| Formula | Case | Functional | Remark | Saddle-point energy relative to the neutral site and H2O at infinite separation [eV] |
|---|---|---|---|---|
| an O vacancy near the interface of SiO2 on the polar faces of 4H-SiC | 1.2 Å into the amorphous SiO2 from interface 2, the C face, (000-1), of 4H-SiC against SiO2, total charge 0, reaction: Si-Si + H2O → Si-OH + H-Si | HSE06 | one path at one site in one model; the top is that of the reactants' approach, before the bond breaks; the bond breaks after this top; not checked against measurements | -0.25 |